Calculated properties

| formula | space group | system | theory | remark | result |
|---|---|---|---|---|---|
| BaNi2S4 | P21/m | (001) surface, ending in Ba (out of BaS) over S (out of BaS) and S, from the bulk band edges | r²SCAN | - | electron affinity 2.2 eV |
| tetragonal La-Zn-Sn compound La5Zn2Sn | I4/mcm | (101) slab, top layer a half-occupied layer of La, then La and Zn | r²SCAN | - | outward shift δz of outer La atoms with respect to mid-slab -0.24 Å |
| cubic Co3S4 (cobalt sulfide) | Fd-3m | (311) slab, top layer S (out of 3 S), then Co, 3 S and S | r²SCAN | - | vacuum work function 5.8 eV |
| quartz (SiO2) | P3_221 | defect pair of a substitutional Hf impurity at the Si site and an interstitial H atom | HSE06 | - | μ_spin(q = +1) 0 μ_B; μ_spin(q = -1) 0 μ_B |
| Pb2ZrTiO6 | P4mm | O vacancy, site 1b at 0.5 0.5 0.41 | r²SCAN with HSE06 band edges | further charges may be stable | (2+/+) charge transition level above the VBM 3.01 eV; (2+/+) charge transition level below the CBM 0.00 eV; (+/0) charge transition level above the VBM 3.01 eV; donor ionization energy (+/0) 0.00 eV |
| orthorhombic BaP4Te2 | Pnma | interstitial H atom | DD-RSH-CAM | further charges may be stable | (+/−) charge transition level above the VBM 1.00 eV; (+/−) charge transition level below the CBM 0.72 eV |
| trigonal NbAl3Ca3Si2O14 | P321 | Si-site vacancy | r²SCAN with HSE06 band edges | further charges may be stable | acceptor ionization energy (0/−) 2.67 eV; (0/−) charge transition level below the CBM 2.92 eV; (−/2−) charge transition level above the VBM 2.91 eV; (−/2−) charge transition level below the CBM 2.68 eV; (2−/3−) charge transition level above the VBM 3.96 eV; (2−/3−) charge transition level below the CBM 1.63 eV |
| hexagonal Ga2S3 | P61 | interstitial Ga | r²SCAN with HSE06 band edges | - | unpaired electron count at charge +3 0.00; unpaired electron count at charge +1 0.00; unpaired electron count at charge 0 1; unpaired electron count at charge -1 0.00 |